DFT results

Y2CoGa8 [No. 123] | r²SCAN+rVV10 | atomic volume: 17.5 Å^3/atom